First-principles data

an extra F atom in amorphous W64B20N16 (in one cell, at the most stable site, with nearby atoms W 2.10, W 2.38, W 2.39 Å away, without zero-point energy) was studied in RPBE on rescaled r²SCAN geometries (remark: not checked against measurements; a cell of the glass isn't fully settled; a most stable site has a host atom moved to another place, and a lower one may have been missed; a learned potential made the glass), where its E_sol (most stable site, per atom, vs. F₂ gas) equals -1.68 eV.